L12 Ni3Co (+1.6% equibiaxial strain in (001)) was studied in SOGGA, where its lowest zone-centre optic mode frequency (negative when imaginary) equals 196.1 cm-1.